monoclinic HfZrN (hafnium zirconium nitride) (P2/m, No. 10)
functional: optB88-vdW
calculated band gap: 0.0 eV

orthorhombic CoPt₃Ni₃ intermetallic (Imm2, No. 44)
functional: SevenNet-0 (machine-learned potential)
shear modulus (Hill average): 62.38 GPa
Young's modulus (Hill average): 170.9 GPa
Poisson's ratio (Hill average): 0.369
longitudinal speed of sound in a polycrystal: 4.513 km/s
transverse speed of sound in a polycrystal: 2.054 km/s
elastic Debye temperature: 292.0 K

monoclinic AgGaOS (P2₁/c, No. 14), (001)-oriented surface, film thickness 11.6 Å
functional: LDA
ionization energy: 6.3 eV

orthorhombic Sr₅CaZn₆ intermetallic (Cmmm, No. 65)
functional: r2SCAN
density of states within about 0.4 eV of the Fermi level: 0.696 states/eV per atom

orthorhombic FrZnI₃ (francium zinc iodide) (Cmc2₁, No. 36), (010)-oriented surface, film thickness 22.1 Å
functional: HSE06
calculated band gap: 4.1 eV

tetragonal Sr₂VInAl₂S₈ (P4̄2m, No. 111)
functional: PET-OMat-S (machine-learned potential)
shear modulus (Hill average): 15.35 GPa
Young's modulus (Hill average): 39.60 GPa
highest zone-centre vibration of the computed cell: 457.0 cm⁻¹
energy of mixing from SrVAlS4 and SrInAlS4 in the P4/nbm structure: 4.149 meV/atom
Poisson's ratio (Hill average): 0.290
longitudinal speed of sound in a polycrystal: 4.128 km/s

orthorhombic BaAlInPo₄ (I222, No. 23)
functional: PET-MAD-S 1.6 (machine-learned potential)
bulk modulus: 21 GPa

tetragonal Rh₂Pt intermetallic (I4/mmm, No. 139), (001)-oriented surface, film thickness 11.5 Å
functional: rev-vdW-DF2
calculated band gap: 0.0 eV

orthorhombic SrCa₂In₂Ge (strontium calcium indium germanide) (Cmcm, No. 63), (010)-oriented surface, film thickness 17.5 Å
functional: r2SCAN
density of states within about 0.2 eV of the Fermi level: 0.383 states/eV per atom

LiO8 (P-1), Na substituting for Li, 1 in 4
functional: HSE06+D3(BJ)
remark: doubtful: the cells may differ in a second way, such as a distortion that only some of them made, so their differences needn't come from the stated change
density of states within about 0.4 eV of the Fermi level: 0.151 states/eV per atom

hexagonal BaSrO₂ (barium strontium oxide) (P6̄m2, No. 187)
functional: HSEsol
calculated band gap: 4.0 eV

Ga₂TeSe, V_Te⁰ in a sheet, pure-element reservoirs, 32-atom supercell
functional: vdW-DF3-opt2
remark: doubtful: it includes the strain energy of another functional's geometry
defect formation energy: 2.0 eV